DFT results

crystal, space group, system, functional, result
TiSiGe, No. 43, -, PET-OMat-S (machine-learned potential), volume per atom 15.2 Å³/atom
neptunyl fluoride, No. 166, "2D form, 1-layer slab", rVV10+SOC, net magnetic moment μ 0.16 μ_B/atom
TaRh, P4/nmm, "(001) surface, 6.0 Å film", r²SCAN-L, work function Φ 4.10 eV
Rb₂TiCl₄Br₂, No. 139, "(100) face, t_film = 14.3 Å", HISS, computed band-gap energy 3.72 eV